Within r2SCAN+rVV10 with HSE06 band edges, I41/amd WB(001) on P-1 In4Sn3O12(01-1) (remark: this method failed a lab check: a barrier's change between two metals on one substrate) is found to have an n-SBH of -0.00443 eV and a p-SBH of 2.78 eV. Within r2SCAN+rVV10, TaN (10-10) (P-6m2) on tetragonal Ni2B (110) is found to have an ideal work of separation of 3.19 J m-2, a closest atomic contact across the interface of 1.91 angstrom and a contact potential across the interface of 0.632 eV.